Within transition-state theory on rev-vdW-DF2//r2SCAN+rVV10 (no better than guessing on published processes), the initial uptake of bis(2,4-dimethylpentadienyl)ruthenium with no inhibitor on bare Ru(0001) vs. a-HfO2 (6.7 OH/nm²) (gas-phase precursor at a pressure of 10 Pa) (remark: this method missed its lab check on sticking probabilities; first steps on ideal surfaces, not a film's selectivity; one patch of a glass that a learned potential made; this approach missed its lab check on selectivity; uptake on HfO2 is rough; uptake on Ru(0001) may be too high) is found to have a log10 of the uptake rate ratio of Ru(0001) to HfO2 at 150 °C of 9.3, a log10 of the uptake rate ratio of Ru(0001) to HfO2 at 250 °C of 8.6 and a log10 of the uptake rate ratio of Ru(0001) to HfO2 at 350 °C of 8.0.